First-principles data

NbMoCo6 (P-6m2, No. 187), platinum replacing cobalt (PtCo) (site 2 of 2), 1 in 18 by PBEsol -> near-Fermi-level density of states (DOS, window half-width ≈ 0.4 eV) 0.927 states/eV per atom, spin polarisation near the Fermi level -4.41 %, total magnetic moment per cell 3.863 μB, largest local spin magnetic moment μ_spin 0.320 μB
Pa3Sb4 (I-43d, No. 220), zirconium replacing protactinium (ZrPa), 16.7% Zr by PBEsol -> near-Fermi-level density of states (DOS, window half-width ≈ 0.4 eV) 1.885 states/eV per atom
iron (Fm-3m, No. 225) by PBEsol (remark: doubtful) -> near-Fermi-level density of states (DOS, window half-width ≈ 0.4 eV) 1.647 states/eV per atom, intraband plasma frequency ωp (isotropic average) 8.522 eV, bulk resistivity × MFP, directional mean 3.079 10⁻¹⁶ Ω m² [lab value: Fe (Im-3m): plasma energy = 3.94 eV (from infrared Drude fit, optical)]
Al6N3As2P (P31m, No. 157) by PBEsol -> near-Fermi-level density of states (DOS, window half-width ≈ 0.4 eV) 0.093 states/eV per atom, energy relative to the composition-weighted average of Al2NP and Al2NAs in their P3m1 forms 1.524 meV atom⁻¹
BaEuTi2O6 (P4/mmm) by r2SCAN -> near-Fermi-level density of states (DOS, window half-width ≈ 0.4 eV) 0.496 states/eV per atom, spin polarisation near the Fermi level 65.24 %, largest local spin magnetic moment μ_spin 6.392 μB
Au2In3Sn (R3m), neutral Au-on-In antisite (site 1 of 3), 24-atom cell by PBEsol -> near-Fermi-level density of states (DOS, window half-width ≈ 0.4 eV) 0.352 states/eV per atom
CaSnPb2 (P4/mmm), Sr substituting for Ca, 25% Sr by LDA -> near-Fermi-level density of states (DOS, window half-width ≈ 0.4 eV) 0.385 states/eV per atom
TaWS3Te (P3m1, No. 156), neutral interstitial sulfur (S_{i}), 24-atom cell by LDA -> near-Fermi-level density of states (DOS, window half-width ≈ 0.4 eV) 0.554 states/eV per atom
NbMoSe2Te2 (P-6m2, No. 187), tantalum replacing molybdenum (TaMo), 1 in 4 by rev-vdW-DF2 (remark: doubtful) -> near-Fermi-level density of states (DOS, window half-width ≈ 0.4 eV) 0.595 states/eV per atom
D022 vanadium trialuminide, neutral aluminum-site vacancy (v_{Al}) (site 2 of 2), 36-atom cell by PBE -> near-Fermi-level density of states (DOS, window half-width ≈ 0.4 eV) 0.405 states/eV per atom, spin polarisation near the Fermi level -14.68 %, total magnetic moment per cell 2.151 μB, largest local spin magnetic moment μ_spin 0.273 μB
CuAl2-type chromium diantimonide, neutral antisite antimony on the chromium sublattice (SbCr), 24-atom cell by r2SCAN -> near-Fermi-level density of states (DOS, window half-width ≈ 0.4 eV) 0.536 states/eV per atom, spin polarisation near the Fermi level 20.23 %, total magnetic moment per cell 16.35 μB, largest local spin magnetic moment μ_spin 3.119 μB
ZrNbF6 (Fm-3m) by r2SCAN (remark: doubtful) -> near-Fermi-level density of states (DOS, window half-width ≈ 0.4 eV) 0.834 states/eV per atom